[DFT (PBEsol)] Hf2TiSi2 (space group #127), (1 0 1) slab, 11.3 Å slab: WF = 3.82 eV
[rMS-RPBEl] WPd2 (space group #71), (1 0 0) slab, 5.5 Å slab: WF = 4.54 eV
[HSE12] Mg2Zn3Al2 (space group #12), (0 1 0) slab, 10.2 Å slab: WF = 4.19 eV
[r2SCAN+rVV10] Ba2MnO4 (space group #139), (0 0 1) slab, 13.1 Å slab (remark: not the ground state; doubtful): WF = 2.90 eV